Ti2Ni12P7 [P-6] | DFT (r2SCAN) | Ti-3d N(E_F) per eV per Ti atom: 1.08 | Ni-3d N(E_F) per eV per Ni atom: 0.37 | P-3p N(E_F) per eV per P atom: 0.18